According to PBEsol, Au1 Bi2 Pr1 [P4/nmm, tetragonal] has an energy to lift an f electron into the empty bands, in the Hubbard-I limit of 4.3 eV.
At the PBEsol level, Ag1 Ba1 S3 Tb1 [C2/m, monoclinic] shows an energy to lift an f electron into the empty bands, in the Hubbard-I limit of 3.7 eV.
At the PBEsol level, Sb1 Sm1 Y1 [I4/mmm, tetragonal] shows an energy to lift an f electron into the empty bands, in the Hubbard-I limit of 5.7 eV.
According to PBEsol, Eu2 Hf1 Mg1 O6 [R3, rhombohedral] has an energy to lift an f electron into the empty bands, in the Hubbard-I limit of 8.3 eV.
At the PBEsol level, CmTa$_4$C$_5$ [C2/m, monoclinic] shows an energy to lift an f electron into the empty bands, in the Hubbard-I limit of 2.3 eV.
According to PBEsol, Sm2SbN [P4/nmm] has an energy to lift an f electron into the empty bands, in the Hubbard-I limit of 5.7 eV.
At the PBEsol level, UCoC2 [P4/nmm] shows an energy to lift an f electron into the empty bands, in the Hubbard-I limit of 2.9 eV.
According to PBEsol, Gd2 Ge2 In1 [P4/mbm, tetragonal] has an energy to lift an f electron into the empty bands, in the Hubbard-I limit of 8.1 eV.
According to PBEsol, Mo1 Sm6 Te2 [P$\bar{6}$2m, hexagonal] has an energy to lift an f electron into the empty bands, in the Hubbard-I limit of 5.3 eV.
According to PBEsol, Au2 Ge2 Sm1 [P2$_1$/m, monoclinic] has an energy to lift an f electron into the empty bands, in the Hubbard-I limit of 6.2 eV.
According to PBEsol, Sb1 Sm1 Te1 [P4/nmm, tetragonal] has an energy to lift an f electron into the empty bands, in the Hubbard-I limit of 6.4 eV.
According to PBEsol, Eu1 I3 La2 O3 [Pmmn, orthorhombic] has an energy to lift an f electron into the empty bands, in the Hubbard-I limit of 8.5 eV.
According to PBEsol, Ge2 Ir2 Np1 [P4/nmm, tetragonal] has an energy to lift an f electron into the empty bands, in the Hubbard-I limit of 0.6 eV.
According to PBEsol, I3 Rb1 Yb1 [Pnma, orthorhombic] has an energy to lift an f electron into the empty bands, in the Hubbard-I limit of 2.3 eV.
At the PBEsol level, Ce1 O6 Sc2 Y1 [Pmn2$_1$, orthorhombic] shows an energy to lift an f electron into the empty bands, in the Hubbard-I limit of 3.6 eV.
According to PBEsol, Eu1 O5 Ti1 Y1 [P2$_1$/m, monoclinic] has an energy to lift an f electron into the empty bands, in the Hubbard-I limit of 8.0 eV.
At the PBEsol level, Sm3ZrBi5 [P63/mcm] shows an energy to lift an f electron into the empty bands, in the Hubbard-I limit of 6.2 eV.
According to PBEsol, B2 Ce2 Ir5 [R$\bar{3}$m, rhombohedral] has an energy to lift an f electron into the empty bands, in the Hubbard-I limit of 1.0 eV.
At the PBEsol level, europium diselenide [I4/mcm, tetragonal] shows an energy to lift an f electron into the empty bands, in the Hubbard-I limit of 1.1 eV.
According to PBEsol, Ir2 Si2 Sm3 [Cmcm, orthorhombic] has an energy to lift an f electron into the empty bands, in the Hubbard-I limit of 5.1 eV.
At the PBEsol level, La4 N5 Np1 [I4/mmm, tetragonal] shows an energy to lift an f electron into the empty bands, in the Hubbard-I limit of 5.0 eV.
At the PBEsol level, sodium europium double molybdate [I$\bar{4}$, tetragonal] shows an energy to lift an f electron into the empty bands, in the Hubbard-I limit of 8.1 eV.
According to PBEsol, NaCl-type erbium monobismuthide has an energy to lift an f electron into the empty bands, in the Hubbard-I limit of 6.0 eV.
At the PBEsol level, C3 Ta1 U2 [R$\bar{3}$m, rhombohedral] shows an energy to lift an f electron into the empty bands, in the Hubbard-I limit of 2.3 eV.
At the PBEsol level, perovskite LiEuH$_3$ shows an energy to lift an f electron into the empty bands, in the Hubbard-I limit of 1.5 eV.
According to PBEsol, Al1 Ir1 Pt1 Si1 U1 [P4/nmm, tetragonal] has an energy to lift an f electron into the empty bands, in the Hubbard-I limit of 3.1 eV.
According to PBEsol, Ni1 Sn1 Yb1 [Pnma, orthorhombic] has an energy to lift an f electron into the empty bands, in the Hubbard-I limit of 6.0 eV.